Relaxed structures from a DFT study of interstitial H in a stack of amorphous HfO2 and amorphous SiO2 between TiN(001) electrodes with 1.7 more O per nm²

They can include metastable forms and reference structures, such as a clean host or a free molecule. Learned potentials proposed many of the starting structures, and made any amorphous part.

A periodic cell (HHf35N65O122Si24Ti65), relaxed in r2SCAN:
312
Lattice="10.79 0 0 0 10.79 0 -0.2897 2.055 31.5144" pbc="T T T"
N 10.578 1.107 -0.003
N 5.551 4.386 0.031
N 0.58 7.693 0.012
N 8.877 9.379 0.04
N 2.26 10.191 0.039
N 6.4 0.262 0.056
N 3.948 1.913 0.062
N 8.072 2.712 0.112
N 9.714 5.249 0.082
Ti 1.017 5.663 0.146
N 7.201 6.85 0.079
Ti 2.664 8.111 0.15
N 4.7 8.519 0.066
Ti 4.325 10.6 0.083
Ti 5.979 2.299 0.174
Ti 3.502 3.983 0.153
Ti 5.132 6.459 0.153
N 8.492 0.654 2.107
Ti 10.564 1.064 2.08
N 1.828 1.482 2.088
Ti 3.877 1.873 2.142
N 5.996 2.306 2.136
Ti 8.129 2.718 2.131
N 10.144 3.144 2.095
Ti 1.387 3.507 2.137
N 3.493 3.969 2.131
N 7.648 4.793 2.115
Ti 9.684 5.218 2.129
N 0.993 5.633 2.117
Ti 3.069 6.045 2.137
N 5.159 6.465 2.132
Ti 7.266 6.89 2.135
N 9.301 7.299 2.103
Ti 0.533 7.737 2.143
N 2.65 8.13 2.124
N 6.826 8.953 2.098
Ti 8.892 9.378 2.116
N 0.168 9.793 2.079
Ti 2.221 10.238 2.122
N 4.328 10.612 2.126
Ti 6.434 0.229 2.153
Ti 5.612 4.393 2.171
Ti 4.761 8.555 2.159
N 10.556 1.07 4.24
Ti 5.994 2.298 4.232
N 1.414 3.552 4.24
Ti 3.487 3.971 4.234
N 9.718 5.216 4.242
Ti 1.01 5.641 4.215
Ti 5.15 6.463 4.236
N 0.588 7.714 4.236
Ti 2.661 8.122 4.242
Ti 6.837 8.958 4.233
N 8.896 9.366 4.232
Ti 8.484 0.655 4.303
Ti 1.836 1.477 4.297
N 3.904 1.894 4.26
N 8.069 2.721 4.253
Ti 10.132 3.134 4.289
N 5.577 4.383 4.251
Ti 7.656 4.791 4.28
N 3.079 6.048 4.259
N 7.24 6.873 4.256
Ti 9.309 7.289 4.285
N 4.753 8.536 4.253
Ti 0.173 9.789 4.257
N 2.247 10.204 4.258
Ti 4.329 10.613 4.253
N 6.414 11.018 4.252
N 3.487 3.975 6.339
Ti 5.578 4.392 6.329
Ti 9.718 5.218 6.341
N 5.167 6.458 6.345
Ti 0.59 7.711 6.333
Ti 4.78 8.525 6.343
Ti 8.902 9.352 6.346
Ti 6.418 10.992 6.349
N 8.484 0.644 6.387
Ti 10.562 1.054 6.381
N 1.829 1.482 6.383
Ti 3.902 1.907 6.407
N 5.988 2.299 6.353
Ti 8.056 2.727 6.382
N 10.126 3.135 6.401
Ti 1.391 3.562 6.352
N 7.649 4.793 6.387
N 1.005 5.639 6.365
Ti 3.099 6.047 6.399
Ti 7.232 6.871 6.393
N 9.315 7.284 6.399
N 2.679 8.124 6.355
N 6.838 8.944 6.409
N 0.181 9.779 6.385
Ti 2.251 10.193 6.394
N 4.334 10.604 6.372
Ti 1.778 1.513 8.439
Ti 5.985 2.31 8.436
Ti 3.471 4.003 8.391
N 5.555 4.38 8.376
N 9.73 5.202 8.43
Ti 5.194 6.473 8.42
N 0.603 7.71 8.441
Ti 2.68 8.123 8.435
N 4.797 8.545 8.417
N 8.918 9.349 8.427
Ti 4.388 10.531 8.377
Ti 8.458 0.609 8.455
N 3.893 1.886 8.517
Ti 10.13 3.189 8.46
N 1.383 3.588 8.453
Ti 7.639 4.736 8.484
Ti 0.963 5.662 8.474
Ti 9.365 7.269 8.497
Ti 0.168 9.721 8.47
N 6.4 10.998 8.472
N 10.557 1.06 8.557
N 8.052 2.704 8.601
N 3.103 6.048 8.558
N 7.255 6.86 8.575
Ti 6.874 9.002 8.618
N 2.294 10.192 8.644
O 5.892 2.406 10.431
O 2.895 8.025 10.441
O 7.604 4.711 10.506
O 5.226 6.42 10.514
O 0.259 9.854 10.476
O 8.534 11.428 10.489
O 1.708 1.844 10.57
O 3.178 3.984 10.565
O 1.061 5.773 10.564
O 9.258 7.061 10.58
O 7.168 8.855 10.636
Hf 3.883 2.029 10.661
O 10.109 3.01 10.67
Hf 3.3 6.088 10.778
Hf 7.211 6.728 10.808
Hf 7.801 2.697 11.029
Hf 10.613 0.971 11.082
Hf 2.15 9.705 11.175
O 3.929 10.793 11.261
Hf 1.052 3.911 11.406
Hf 10.474 7.021 12.118
Hf 7.934 10.137 12.1
O 6.85 1.149 12.495
O 1.394 8.099 12.472
O 1.275 11.046 12.511
O 4.155 2.208 12.634
O 2.621 5.45 12.64
O 9.424 1.163 12.685
O 10.565 4.988 12.666
O 9.429 8.838 12.777
O 7.959 3.503 12.913
O 7.175 6.637 12.903
O 6.141 9.537 12.988
O 5.159 4.55 13.076
O 1.544 2.985 13.285
Hf 4.909 11.194 13.258
O 4.224 7.572 13.435
Hf 3.474 3.842 13.814
Hf 6.827 4.829 13.948
Hf 2.406 7.151 13.954
Hf 8.072 1.772 14.16
O 10.226 6.912 14.216
Hf 6.014 7.881 14.163
Hf 1.763 1.074 14.292
O 3.271 10.309 14.273
O 8.266 10.439 14.397
Hf 10.491 4.798 14.722
Hf 9.849 8.95 14.833
O 3.545 1.983 14.882
O 5.964 11.619 14.944
O 9.687 2.89 15.048
O 1.684 5.529 14.989
O 0.193 10.756 15.014
O 6.754 3.19 15.284
O 5.974 6.175 15.288
O 1.538 8.396 15.36
O 7.902 8.197 15.504
O 8.5 5.168 15.612
O 4.208 4.166 15.677
O 5.36 9.118 15.735
O 3.461 7.181 16.141
O 1.27 2.072 16.219
Hf 3.379 9.363 16.2
Hf 7.089 10.27 16.194
O 8.186 1.399 16.303
Hf 4.961 2.212 16.268
Hf 10.248 1.147 16.562
O 0.071 5.145 16.763
O 10.233 7.738 16.772
Hf 4.739 5.727 16.865
Hf 1.455 6.699 16.851
Hf 8.405 6.751 16.924
O 9.251 10.051 16.866
O 3.256 11.18 16.91
Hf 8.036 3.393 17.013
H 2.772 5.259 17.386
O 6.022 11.579 17.477
O 6.075 4.061 17.556
O 6.545 6.813 17.717
O 9.843 2.771 17.803
Hf 2.142 1.699 18.036
O 1.551 8.623 18.01
O 4.033 2.632 18.123
O 6.973 9.405 18.118
O 0.521 11.115 18.126
O 8.623 5.03 18.3
Hf 10.285 9.148 18.343
O 4.088 9.156 18.47
Hf -0.039 4.368 18.633
O 4.276 6.485 18.715
O 7.434 2.309 18.931
O 1.098 6.157 18.87
O 8.956 7.561 19.017
Hf 5.658 8.038 19.042
O 1.566 3.361 19.073
Hf 7.005 11.093 19.237
Hf 5.654 3.208 19.309
Hf 2.459 9.271 19.676
O 8.972 10.46 19.856
O 2.709 11.418 19.887
Hf 2.723 5.822 19.985
O 5.337 12.095 20.12
Hf 8.32 6.005 20.155
O 0.394 9.331 20.309
O 4.451 4.618 20.523
O 6.916 4.404 20.564
O 10.03 4.816 20.607
O 6.189 6.767 20.618
O 2.945 7.673 20.647
O 6.299 9.498 20.565
Si 3.931 11.773 20.889
Si 9.978 10.12 21.109
Si 5.739 5.328 21.252
O 1.644 5.236 21.573
O 4.148 10.332 21.625
O 3.777 2.219 21.923
O -0.201 11.395 21.865
Si 0.227 4.615 21.967
Si 5.7 9.893 22.012
O 8.324 6.352 22.059
O 9.275 9.167 22.224
O 0.378 3.043 22.293
O 6.532 11.201 22.509
O 5.626 5.215 22.843
Si 0.449 1.597 22.961
O 5.647 8.794 23.185
O 10.28 5.236 23.271
O 1.984 11.934 23.271
Si 3.363 1.943 23.501
O 6.564 2.858 23.512
Si 8.86 5.983 23.522
O 0.634 8.54 23.555
Si 9.807 8.733 23.711
Si 6.226 12.101 23.845
O 3.195 9.242 23.985
Si 6.345 4.38 24.054
O 4.621 11.915 24.129
O 7.778 5.076 24.333
O 9.107 7.394 24.266
Si 4.622 8.608 24.427
O 10.513 12.259 24.397
O 3.148 3.22 24.459
Si 1.757 8.934 24.66
O 4.333 7.048 24.753
O 9.543 9.888 24.802
O 7.093 11.522 25.038
O 5.365 4.308 25.345
O 1.256 10.263 25.415
Si -0.204 10.974 25.409
O 1.952 7.704 25.701
Si 3.823 3.958 25.758
O 5.146 9.233 25.83
O 2.947 5.282 26.047
Si 3.284 6.833 25.998
Si 7.184 11.598 26.661
O 10.274 11.39 26.905
O 7.91 2.214 26.963
O 7.887 10.217 27.139
O 3.752 3.167 27.154
O 5.657 11.757 27.194
O 3.995 7.413 27.346
Si 4.927 8.752 27.393
O 8.23 4.809 27.598
O 8.685 7.498 27.611
O 1.725 12.441 27.645
O 10.211 3.023 27.852
Si 8.608 3.269 27.985
Si 0.142 12.369 28.022
O 6.325 8.471 28.113
Si 7.915 8.885 28.094
O 4.182 9.916 28.263
Si 2.848 2.562 28.37
Si 8.548 6.126 28.529
Si 5.023 11.289 28.607
O 3.957 12.411 29.204
O 2.103 3.518 29.413
O 9.812 5.641 29.447
O 8.108 2.903 29.476
O 8.667 9.281 29.467
O -0.072 11.78 29.488
O 7.352 6.498 29.562
O 6.248 11.045 29.587
Ti 8.168 2.744 31.292
Ti 1.625 3.555 31.277
Ti 9.905 5.248 31.264
Ti 8.966 9.328 31.274
Ti -0.114 11.816 31.334
Ti 7.305 6.822 31.374
Ti 6.518 11.035 31.445
N 1.148 5.615 31.511
N 2.787 8.104 31.503

A periodic cell (HHf35N65O122Si24Ti65), relaxed in r2SCAN:
312
Lattice="10.79 0 0 0 10.79 0 -0.2897 2.055 31.5144" pbc="T T T"
N 10.577 1.109 -0.002
N 1.437 3.562 -0.003
N 5.55 4.388 0.032
N 0.578 7.695 0.013
N 8.876 9.381 0.041
N 2.259 10.194 0.039
N 6.399 0.265 0.057
N 3.946 1.915 0.063
N 8.07 2.714 0.113
N 9.713 5.251 0.084
Ti 1.016 5.665 0.147
N 7.199 6.852 0.08
N 4.698 8.522 0.067
Ti 4.324 10.602 0.084
Ti 5.977 2.302 0.176
Ti 3.5 3.985 0.154
Ti 5.13 6.462 0.153
Ti 2.662 8.113 0.151
N 8.49 0.656 2.108
Ti 10.563 1.066 2.081
N 1.826 1.484 2.09
Ti 3.875 1.875 2.143
N 5.994 2.308 2.138
Ti 8.127 2.72 2.131
N 10.143 3.146 2.096
Ti 1.386 3.509 2.138
N 3.491 3.971 2.132
N 7.646 4.795 2.116
Ti 9.682 5.22 2.13
N 0.991 5.636 2.118
Ti 3.067 6.048 2.138
N 5.157 6.468 2.133
Ti 7.263 6.892 2.136
N 9.299 7.302 2.104
Ti 0.531 7.74 2.144
N 2.648 8.133 2.125
N 6.824 8.955 2.099
Ti 8.89 9.38 2.116
N 0.166 9.796 2.08
Ti 2.219 10.241 2.123
N 4.326 10.614 2.127
Ti 6.432 0.231 2.154
Ti 5.61 4.395 2.172
Ti 4.759 8.558 2.16
N 10.554 1.072 4.242
Ti 5.992 2.3 4.233
N 1.411 3.554 4.241
Ti 3.484 3.973 4.236
N 9.716 5.218 4.242
Ti 1.008 5.644 4.216
Ti 5.147 6.465 4.237
N 0.586 7.717 4.237
Ti 2.658 8.125 4.243
Ti 6.835 8.961 4.234
N 8.894 9.369 4.233
Ti 8.482 0.658 4.305
Ti 1.834 1.479 4.299
N 3.901 1.896 4.262
N 8.066 2.724 4.254
Ti 10.13 3.136 4.29
N 5.575 4.386 4.252
Ti 7.654 4.793 4.282
N 3.077 6.05 4.259
N 7.237 6.875 4.257
Ti 9.306 7.291 4.285
N 4.751 8.538 4.255
Ti 0.171 9.791 4.259
N 2.245 10.206 4.26
Ti 4.326 10.616 4.255
N 6.411 11.02 4.254
N 3.484 3.977 6.34
Ti 5.575 4.393 6.33
Ti 9.715 5.22 6.341
N 5.164 6.461 6.346
Ti 0.587 7.714 6.334
Ti 4.776 8.528 6.344
Ti 8.899 9.354 6.347
N 8.481 0.646 6.388
Ti 10.559 1.056 6.382
N 1.826 1.484 6.386
Ti 3.899 1.909 6.411
N 5.985 2.301 6.356
Ti 8.052 2.728 6.385
N 10.123 3.137 6.402
Ti 1.388 3.564 6.353
N 7.646 4.796 6.388
N 1.002 5.641 6.365
Ti 3.096 6.049 6.4
Ti 7.229 6.873 6.394
N 9.312 7.286 6.399
N 2.676 8.126 6.356
N 6.835 8.946 6.41
N 0.179 9.782 6.387
Ti 2.249 10.195 6.398
N 4.331 10.606 6.375
Ti 6.415 10.994 6.352
Ti 1.777 1.518 8.443
Ti 5.978 2.313 8.439
Ti 3.468 4.004 8.392
N 5.552 4.383 8.377
N 9.726 5.204 8.43
Ti 5.191 6.474 8.42
N 0.6 7.712 8.442
Ti 2.677 8.125 8.436
N 4.795 8.547 8.418
N 8.915 9.351 8.427
Ti 4.385 10.534 8.384
Ti 8.455 0.612 8.456
N 3.889 1.888 8.524
Ti 10.127 3.191 8.461
N 1.38 3.59 8.453
Ti 7.637 4.738 8.484
Ti 0.959 5.664 8.473
Ti 9.362 7.271 8.499
Ti 0.163 9.724 8.472
N 6.397 11.001 8.475
N 10.555 1.063 8.557
N 8.048 2.706 8.603
N 3.1 6.05 8.557
N 7.252 6.862 8.575
Ti 6.871 9.004 8.62
N 2.289 10.194 8.653
O 5.884 2.415 10.442
O 2.897 8.029 10.439
O 7.602 4.712 10.507
O 5.223 6.42 10.517
O 0.25 9.858 10.477
O 8.532 11.429 10.488
O 1.703 1.855 10.575
O 3.176 3.989 10.562
O 1.054 5.775 10.561
O 9.254 7.064 10.578
O 7.167 8.855 10.634
Hf 3.881 2.039 10.674
O 10.105 3.012 10.672
Hf 3.295 6.089 10.773
Hf 7.209 6.728 10.807
Hf 7.8 2.697 11.026
Hf 10.611 0.974 11.086
Hf 2.149 9.711 11.162
O 3.934 10.792 11.248
Hf 1.05 3.915 11.409
Hf 10.477 7.023 12.113
Hf 7.936 10.134 12.099
O 6.843 1.143 12.49
O 1.395 8.104 12.462
O 1.281 11.051 12.509
O 2.608 5.449 12.63
O 9.418 1.157 12.685
O 4.093 2.186 12.663
O 10.55 4.989 12.656
O 9.424 8.829 12.779
O 7.95 3.496 12.912
O 7.165 6.628 12.899
O 6.143 9.525 12.982
O 5.137 4.527 13.102
Hf 4.912 11.181 13.246
O 1.51 3.003 13.312
O 4.214 7.572 13.462
Hf 3.441 3.86 13.857
Hf 6.82 4.822 13.947
Hf 2.391 7.145 13.949
Hf 8.064 1.766 14.16
O 10.27 6.909 14.216
Hf 6.017 7.878 14.166
Hf 1.768 1.074 14.296
O 3.281 10.325 14.279
O 8.262 10.438 14.394
Hf 10.508 4.767 14.709
Hf 9.856 8.947 14.832
O 3.517 2.016 14.934
O 5.953 11.622 14.938
O 9.682 2.877 15.045
O 1.716 5.498 14.991
O 0.197 10.752 15.01
O 6.754 3.189 15.288
O 5.99 6.174 15.295
O 1.544 8.393 15.357
O 7.909 8.19 15.492
O 8.51 5.16 15.594
O 4.21 4.189 15.704
O 5.363 9.112 15.737
O 1.258 2.069 16.227
O 3.454 7.169 16.17
Hf 3.379 9.353 16.206
Hf 7.086 10.27 16.192
O 8.182 1.391 16.305
Hf 4.971 2.228 16.272
Hf 10.245 1.137 16.562
O 0.077 5.13 16.746
O 10.238 7.73 16.767
Hf 4.76 5.742 16.879
Hf 1.441 6.696 16.85
Hf 8.411 6.742 16.908
O 9.254 10.038 16.856
O 3.221 11.153 16.927
Hf 8.038 3.387 17.013
H 2.777 5.27 17.495
O 6.017 11.579 17.474
O 6.078 4.052 17.559
O 6.56 6.816 17.715
O 9.842 2.763 17.802
Hf 2.137 1.693 18.041
O 1.552 8.62 18.001
O 4.032 2.619 18.126
O 6.981 9.409 18.114
O 0.509 11.114 18.133
O 8.625 5.028 18.288
Hf 10.284 9.141 18.344
O 4.099 9.146 18.474
Hf -0.048 4.365 18.625
O 4.318 6.482 18.732
O 7.439 2.304 18.931
O 1.044 6.175 18.858
O 8.952 7.559 19.01
Hf 5.675 8.04 19.049
O 1.58 3.387 19.064
Hf 7.01 11.093 19.235
Hf 5.653 3.198 19.312
Hf 2.461 9.248 19.673
Hf 2.712 5.776 19.909
O 8.975 10.457 19.855
O 2.706 11.408 19.891
O 5.339 12.084 20.119
Hf 8.32 6.002 20.15
O 0.394 9.323 20.305
O 4.453 4.603 20.513
O 6.916 4.403 20.558
O 10.023 4.8 20.598
O 6.198 6.766 20.625
O 2.922 7.631 20.607
O 6.314 9.496 20.567
Si 3.932 11.761 20.887
Si 9.983 10.116 21.107
Si 5.734 5.324 21.244
O 1.652 5.215 21.527
O 4.156 10.319 21.622
O 3.784 2.208 21.921
Si 0.238 4.608 21.947
O -0.188 11.39 21.859
O 8.341 6.358 22.05
Si 5.71 9.891 22.013
O 9.279 9.169 22.226
O 0.383 3.038 22.289
O 6.538 11.201 22.508
O 5.628 5.209 22.836
Si 0.455 1.593 22.957
O 5.659 8.794 23.188
O 10.3 5.239 23.253
O 1.99 11.933 23.274
Si 3.371 1.939 23.499
O 6.57 2.855 23.508
Si 8.877 5.981 23.511
O 0.643 8.546 23.55
Si 9.815 8.731 23.71
Si 6.232 12.1 23.844
Si 6.354 4.379 24.046
O 3.203 9.244 23.985
O 4.628 11.911 24.129
O 7.792 5.072 24.316
O 9.123 7.388 24.263
Si 4.63 8.609 24.427
O 10.517 12.252 24.392
O 3.16 3.22 24.454
Si 1.765 8.936 24.658
O 4.343 7.049 24.753
O 9.549 9.882 24.805
O 7.099 11.522 25.038
O 5.377 4.31 25.341
O 1.262 10.261 25.418
Si -0.199 10.971 25.408
O 1.959 7.702 25.696
Si 3.834 3.958 25.754
O 5.152 9.234 25.831
O 2.957 5.281 26.043
Si 3.292 6.833 25.996
Si 7.188 11.598 26.661
O 10.277 11.393 26.902
O 7.912 2.216 26.964
O 7.892 10.219 27.14
O 3.759 3.168 27.15
O 5.661 11.757 27.193
O 3.998 7.414 27.345
Si 4.929 8.753 27.393
O 8.231 4.811 27.599
O 8.686 7.5 27.613
O 1.728 12.446 27.643
O 10.212 3.025 27.853
Si 8.609 3.271 27.985
Si 0.145 12.372 28.02
O 6.328 8.474 28.116
Si 7.917 8.887 28.095
O 4.184 9.918 28.262
Si 2.852 2.566 28.366
Si 8.549 6.127 28.53
Si 5.024 11.291 28.605
O 3.959 12.413 29.203
O 2.107 3.521 29.412
O 9.812 5.642 29.448
O 8.108 2.905 29.476
O 8.668 9.283 29.469
O -0.07 11.782 29.487
O 7.352 6.499 29.563
O 6.248 11.047 29.588
Ti 8.166 2.746 31.291
Ti 1.625 3.557 31.274
Ti 9.904 5.25 31.266
Ti 8.965 9.33 31.276
Ti -0.116 11.819 31.332
Ti 7.304 6.824 31.374
Ti 6.516 11.037 31.446
N 2.785 8.106 31.504

A periodic cell (HHf35N65O122Si24Ti65), relaxed in r2SCAN:
312
Lattice="10.79 0 0 0 10.79 0 -0.2897 2.055 31.5144" pbc="T T T"
N 6.424 0.304 0.048
N 3.972 1.955 0.047
N 5.576 4.428 0.022
N 0.605 7.733 0.003
N 8.898 9.418 0.035
N 2.282 10.23 0.034
N 8.099 2.752 0.105
Ti 3.529 4.022 0.142
N 9.74 5.288 0.068
Ti 1.043 5.704 0.136
Ti 5.158 6.501 0.143
N 7.226 6.891 0.071
Ti 2.689 8.154 0.141
N 4.725 8.562 0.061
Ti 4.348 10.643 0.077
Ti 6.004 2.343 0.164
Ti 6.461 0.275 2.144
N 8.52 0.698 2.1
Ti 10.591 1.111 2.073
N 1.855 1.527 2.082
Ti 3.904 1.919 2.132
N 6.024 2.35 2.128
Ti 8.158 2.763 2.122
N 10.173 3.188 2.09
Ti 1.415 3.552 2.126
N 3.521 4.013 2.121
N 7.677 4.836 2.106
Ti 9.714 5.261 2.118
N 1.021 5.677 2.109
Ti 3.096 6.087 2.129
N 5.187 6.509 2.119
Ti 7.295 6.932 2.127
N 9.329 7.342 2.092
Ti 0.559 7.779 2.132
N 2.678 8.174 2.111
Ti 4.789 8.601 2.149
N 6.854 8.997 2.091
Ti 8.919 9.421 2.109
N 0.195 9.838 2.073
Ti 2.248 10.284 2.116
N 4.356 10.658 2.118
Ti 5.641 4.436 2.159
N 6.445 0.276 4.24
N 10.588 1.119 4.239
Ti 6.026 2.346 4.224
N 8.101 2.768 4.246
N 1.446 3.601 4.236
Ti 3.518 4.018 4.226
N 5.608 4.43 4.239
N 9.751 5.262 4.234
Ti 1.042 5.687 4.205
N 3.112 6.095 4.24
Ti 5.183 6.508 4.221
N 7.272 6.919 4.243
N 0.62 7.762 4.224
Ti 2.692 8.17 4.229
N 4.785 8.583 4.237
Ti 6.869 9.006 4.226
N 8.928 9.413 4.223
Ti 4.358 10.664 4.242
Ti 8.517 0.703 4.296
Ti 1.866 1.529 4.292
N 3.934 1.943 4.253
Ti 10.166 3.181 4.286
Ti 7.689 4.835 4.271
Ti 9.342 7.335 4.273
Ti 0.205 9.839 4.25
N 2.279 10.254 4.25
N 6.022 2.35 6.34
N 3.522 4.03 6.338
Ti 5.611 4.44 6.315
Ti 9.758 5.268 6.336
N 5.203 6.508 6.332
Ti 0.624 7.763 6.319
N 2.714 8.176 6.329
Ti 4.816 8.575 6.318
Ti 8.94 9.4 6.336
Ti 6.452 11.046 6.336
N 8.52 0.693 6.378
Ti 10.599 1.105 6.385
N 1.863 1.537 6.384
Ti 3.933 1.962 6.405
Ti 8.094 2.778 6.381
N 10.164 3.186 6.4
Ti 1.43 3.615 6.354
N 7.686 4.842 6.373
N 1.043 5.69 6.354
Ti 3.133 6.099 6.361
Ti 7.274 6.914 6.372
N 9.352 7.332 6.386
N 6.875 8.992 6.393
N 0.216 9.832 6.376
Ti 2.283 10.252 6.385
N 4.368 10.657 6.358
Ti 8.485 0.644 8.448
Ti 1.826 1.587 8.443
Ti 6.008 2.358 8.414
Ti 3.506 4.103 8.403
N 5.593 4.433 8.361
N 9.773 5.255 8.422
Ti 5.212 6.511 8.411
N 0.646 7.765 8.428
Ti 2.726 8.157 8.398
N 4.84 8.597 8.381
N 8.953 9.394 8.42
Ti 4.429 10.585 8.353
N 3.926 1.951 8.53
Ti 10.175 3.25 8.46
N 1.425 3.654 8.471
Ti 7.67 4.797 8.459
Ti 1.034 5.729 8.462
N 3.144 6.117 8.531
Ti 9.408 7.315 8.485
Ti 0.204 9.773 8.46
N 6.43 11.046 8.455
N 10.599 1.11 8.573
N 8.089 2.756 8.593
N 7.291 6.905 8.555
Ti 6.9 9.037 8.571
N 2.339 10.251 8.654
O 3.015 8.12 10.337
O 5.94 2.444 10.418
O 7.652 4.755 10.502
O 5.294 6.406 10.452
O 9.302 7.103 10.543
O 0.293 9.883 10.47
O 8.527 11.463 10.472
O 1.755 1.955 10.607
O 3.255 4.124 10.572
O 1.147 5.883 10.581
O 7.141 8.883 10.628
Hf 3.926 2.143 10.676
O 10.149 3.054 10.688
Hf 7.27 6.776 10.801
Hf 7.849 2.742 10.922
Hf 10.624 1.003 11.048
Hf 3.416 6.285 11.026
Hf 2.22 9.754 11.107
O 3.945 10.911 11.336
Hf 1.141 3.999 11.381
Hf 10.619 7.091 12.03
Hf 7.866 10.111 12.106
O 1.565 8.152 12.343
O 6.806 1.078 12.544
O 1.306 11.092 12.48
O 4.314 2.394 12.62
O 9.435 1.01 12.66
O 10.584 5.085 12.654
O 2.565 5.353 12.688
O 9.353 8.738 12.729
O 4.09 7.408 12.818
O 8.028 3.4 12.861
O 7.097 6.654 12.878
O 6.031 9.465 13.084
Hf 4.9 11.26 13.29
O 1.468 3.044 13.382
O 5.187 4.773 13.397
Hf 3.52 3.844 13.874
Hf 7.074 4.796 13.935
Hf 2.364 7.118 13.994
Hf 5.681 7.681 14.033
Hf 8.148 1.722 14.137
O 0.08 7.25 14.14
Hf 1.689 1.005 14.276
O 3.236 10.205 14.307
O 8.235 10.386 14.345
Hf -0.076 4.383 14.593
O 3.52 1.86 14.741
Hf 9.759 8.864 14.746
O 9.986 2.519 14.884
O 8.876 5.31 15.028
O 1.742 5.427 15.013
O 0.244 10.502 15.036
O 5.929 11.627 15.033
O 4.099 7.05 15.348
O 7.043 3.256 15.377
O 6.431 6.063 15.479
O 7.905 8.185 15.473
O 5.449 9.084 15.702
O 4.21 3.985 15.805
O 1.941 8.146 15.783
Hf 7.126 10.192 16.138
O 8.282 1.242 16.189
Hf 3.555 9.336 16.194
O 1.319 1.868 16.299
Hf 4.763 2.039 16.375
Hf 8.221 6.478 16.583
Hf 10.288 11.724 16.568
O 0.054 4.781 16.679
Hf 4.815 5.661 16.788
Hf 1.18 6.493 16.841
O 10.057 7.492 16.754
O 9.198 9.926 16.928
O 3.522 11.217 16.922
H 2.901 5.651 16.991
Hf 7.762 2.883 17.35
O 6.279 11.892 17.524
O 5.953 3.942 17.719
O 9.702 2.449 17.863
O 6.581 6.742 17.872
Hf 2.1 1.506 18.145
O 8.55 4.846 18.14
O 6.737 9.466 18.124
O 0.627 10.802 18.108
O 3.868 2.591 18.273
O 1.22 8.172 18.275
O 3.863 8.999 18.347
Hf 10.104 8.912 18.411
Hf -0.167 4.104 18.583
O 4.204 6.367 18.626
O 1.205 5.683 18.755
Hf 5.525 7.962 19.044
O 1.281 2.957 19.176
O 8.916 7.496 19.205
O 7.362 2.266 19.324
Hf 6.951 11.014 19.377
Hf 5.461 3.128 19.461
Hf 2.232 9.152 19.641
O 8.873 10.413 19.916
Hf 8.199 5.871 20.042
O 2.628 11.231 19.961
Hf 2.692 5.812 20.057
O 5.196 11.938 20.114
O 0.269 9.26 20.393
O 9.913 4.699 20.529
O 6.744 4.392 20.599
O 4.307 4.598 20.613
O 6.197 9.416 20.603
O 5.973 6.776 20.668
O 2.916 7.659 20.66
Si 3.838 11.627 20.958
Si 9.887 10.085 21.169
Si 5.616 5.338 21.311
O 1.509 5.205 21.531
O 4.093 10.251 21.762
O 3.709 2.144 21.913
Si 0.1 4.553 21.91
O 10.525 11.372 21.877
O 8.195 6.27 21.958
Si 5.647 9.813 22.076
O 0.296 3.008 22.318
O 9.172 9.175 22.3
O 6.489 11.142 22.519
O 5.502 5.198 22.895
Si 0.379 1.562 22.985
O 10.164 5.216 23.191
O 5.624 8.733 23.263
O 1.92 11.919 23.298
Si 8.74 5.95 23.432
Si 3.309 1.914 23.514
O 6.47 2.826 23.474
O 0.553 8.467 23.605
Si 9.726 8.685 23.758
Si 6.17 12.068 23.843
O 3.133 9.161 24.014
Si 6.269 4.338 24.057
O 4.566 11.879 24.134
O 8.978 7.341 24.214
O 7.705 5.031 24.285
O 10.439 12.191 24.414
O 3.116 3.208 24.455
Si 4.568 8.563 24.484
Si 1.694 8.868 24.696
O 4.299 7.006 24.828
O 9.489 9.811 24.882
O 7.052 11.53 25.041
O 5.333 4.259 25.373
O 1.209 10.216 25.429
Si 10.536 10.92 25.444
Si 3.786 3.925 25.775
O 1.901 7.654 25.754
O 5.073 9.222 25.875
O 2.915 5.245 26.097
Si 3.242 6.8 26.068
Si 7.145 11.605 26.669
O 10.249 11.363 26.935
O 7.872 2.223 26.969
O 7.847 10.224 27.138
O 3.733 3.12 27.155
O 5.615 11.748 27.194
O 3.95 7.402 27.408
Si 4.89 8.741 27.442
O 8.229 4.825 27.587
O 8.671 7.516 27.596
O 1.707 12.425 27.656
O 10.196 3.02 27.813
Si 8.597 3.281 27.973
Si 0.122 12.37 28.026
O 6.307 8.469 28.129
Si 7.896 8.895 28.096
O 4.167 9.911 28.32
Si 2.827 2.548 28.384
Si 8.553 6.142 28.517
Si 5.011 11.293 28.626
O 3.944 12.413 29.223
O 2.096 3.531 29.407
O 9.826 5.666 29.427
O 8.121 2.932 29.473
O 8.668 9.302 29.454
O -0.087 11.812 29.5
O 7.365 6.519 29.558
O 6.262 11.076 29.579
Ti 9.93 5.29 31.25
Ti 8.192 2.786 31.29
Ti 1.643 3.593 31.28
Ti 8.986 9.365 31.262
Ti -0.095 11.854 31.344
Ti 7.332 6.861 31.37
Ti 6.544 11.078 31.441
N 10.312 3.205 31.508
N 1.172 5.657 31.499
N 2.813 8.146 31.493
